At the LAK on r²SCAN geometries level, a Ga atom (neighbours O at 1.83, 1.84 and 1.86 Å; H at 1.60 Å; nearest metal Zn at 2.87 Å; 1.6 Å from the defect) at an O vacancy holding one H (charge +1; as H on metal; the missing O was bonded to 1 In, 1 Ga and 1 Zn; nearest metals Ga at 1.7 Å, Zn at 2.1 Å, In at 2.3 Å, Zn at 2.8 Å and Zn at 3.0 Å) in amorphous-phase InGaZnO4 (remark: such values missed their lab check; a learned potential made the glass) shows a C_Q(⁷¹Ga) of -10.4 MHz and an asymmetry ηQ of the quadrupole coupling tensor of 0.82.